According to DFT-r2SCAN, Th₅Pd₂ in C2/c, #15 has a bulk elastic modulus of 70 GPa. At the DFT-r2SCAN level, Ga₄GeSb₂Te in I4̄2m, #121 (temperature: 600, carriers: electrons, doping: 19) shows an inverse electron lifetime due to polar phonons in the impurity-free crystal at 600 K of 13.0 per ps, an electron deformation potential of 5.4 eV and a high-frequency dielectric constant ε_∞ used in the AMSET calculation of 14.5. According to r2SCAN, harmonic, ZnAlSbTe in R3m, #160 (element: Zn) has a lowest zone-center optical phonon frequency from r2SCAN (imaginary modes shown as negative) of 48 cm-1, a highest q = 0 phonon frequency from the analytic part of the r2SCAN dynamical matrix of 320 cm-1, a lowest cell-doubling phonon frequency (r2SCAN, negative if imaginary) of 38 cm-1, a largest imaginary phonon frequency (r2SCAN, given as negative, 0 if none) of 0 cm-1, a maximum phonon wavenumber at the r2SCAN level of 338 cm-1 and a mean vibrational frequency from the r²SCAN functional of 162 cm-1. At the DFT-r2SCAN level, the (100) surface of ZrW₂ in Fd3̄m, #227 shows a workfunction of 3.9 eV. At the DFT-r2SCAN level, La₂Rh₄In₃ in Cmce, #64 shows a magnetic moment per atom of 0.0 μB per atom. At the DD-r2SCANH with spin-orbit coupling level, Ag₂CdSiSe₃S in Cm, #8 shows an offset of the lowest direct gap above the band gap computed with DD-r²SCANH of 0.10 eV. At the DFT-r2SCAN level, CaFeO3 in Pnma shows a bulk elastic modulus of 162 GPa. According to r2SCAN+rVV10, the (0001) surface of nevskite (bismuth monoselenide) in P3̄m1, #164 has a workfunction of 4.9 eV. According to DFT-r2SCAN, the (100) surface of LaZnGa₃ in I4mm, #107 has a workfunction of 3.9 eV. According to DFT-r2SCAN, the (101) surface of Sc₅HfN₅ in C2/m, #12 has a surface energy σ of 1.4 J/m². At the DFT-r2SCAN level, the (101) surface of Zn3O(SO4)2 in P21/m shows a surface energy σ of 0.5 J/m². According to Ziman's formula (on r2SCAN's electron-phonon coupling, with PBEsol's spin-orbit correction), MgPt₇ in Fm3̄m, #225 has a relative increase in electron-phonon resistivity with temperature at 300 K in r²SCAN (spin-orbit correction included, if any) of 0.347 % per K. According to Boltzmann equation in the hybrid HSE06, MgAu₂O₄ in I4₁/amd, #141 has a coherence fraction κ_C/κ_L at 300 K (HSE06, BTE) of 1.30 %, a κ_ph anisotropy ratio (max/min, 300 K, HSE06-BTE) of 8.58, a min. principal κ_L (300 K, BTE, HSE06) of 5.13 W/m·K, an average frequency-normalised phonon broadening at 300 K at the HSE06 level of 1.1 % and an average lattice thermal conductivity at 300 K (HSE06) of 31.06 W/m·K. At the DFT-r2SCAN level, the (110) surface of Nb₃As in P4₂/n, #86 shows a workfunction of 3.4 eV. According to r2SCANh, Cu₂InAlS₄ in I4̄, #82 has a magnetic moment per atom of 0.0 μB per atom. According to DFT-r2SCAN, CuAl₂AsSe₂ in I4̄m2, #119 has an electronic dielectric permittivity ε_el (r2SCAN meta-GGA) of 7.35. At the Boltzmann equation in r2SCAN+rVV10 level, Ba₂SiTe₄ in P2₁/m, #11 shows a mean relative phonon linewidth at 300 K (BTE, r2SCAN) of 11.15 %. According to r2SCAN+rVV10, the (100) surface of Mg5TeSe4 in I-4m2 has a surface energy σ of 0.6 J/m². At the optB86b-vdW level, Pd₃Se₄ in R3̄m, #166 shows a magnetic moment per atom of 0.0 μB per atom. At the r2SCAN+rVV10 level, Sc₂TeSe₂ in Immm, #71 shows a magnetic moment per atom of 0.0 μB per atom. According to DFT-r2SCAN, ScMo2 in Fd-3m has a superconducting gap variation over the Fermi surface (r2SCAN) of 54 %, a clean-limit coherence length (r2SCAN) of 152 nm, a r2SCAN London penetration depth λ_L in the clean limit of 44 nm, a λ⟨ω²⟩ (r2SCAN) of 202 meV² and an ω_log (r2SCAN) of 15.5 meV. According to DFT-r2SCAN, ThNiSn in F4̄3m, #216 has a highest principal lattice thermal conductivity (LTC) at 300 K from an r2SCAN phonon BTE calculation of 6.58 W/m·K and a lattice thermal conductivity enhancement on isotopic purification at 300 K (r2SCAN) of 1.45 %. According to DFT-HSE06, Ca₄MnO₅ in C2/m, #12 (temperature: 300) (remark: without scattering by spins) has a largest eigenvalue of the κ_l tensor at 300 K (HSE06 + BTE) of 5.45 W/m·K, a mean phonon thermal conductivity κ_ph at 300 K for isotopically pure material (Boltzmann transport, HSE06) of 4.62 W/m·K, a BTE-calculated a-axis lattice thermal conductivity κ_L at T = 300 K at the HSE06 level of 4.53 W/m·K, a lattice thermal conductivity along the b axis at 300 K from the Boltzmann transport equation with HSE06 of 5.45 W/m·K and a HSE06 κ_ph(300 K) along the crystallographic c axis from the Peierls–Boltzmann equation of 4.30 W/m·K. According to Boltzmann equation in r2SCAN, Bi₂In₄Se₉ in P3̄c1, #165 has a Wigner coherence term as a fraction of the total lattice thermal conductivity at 300 K (r2SCAN, Boltzmann transport) of 35.09 %, a κ_L anisotropy (max/min) at 300 K from the r²SCAN phonon BTE of 1.26, a smallest eigenvalue of the κ_L tensor at 300 K (r2SCAN-BTE) of 0.87 W/m·K, a mean relative phonon linewidth at 300 K (BTE, r2SCAN) of 5.09 % and a BTE-calculated mean phonon thermal conductivity κ_ph at 300 K using the r²SCAN functional of 0.94 W/m·K.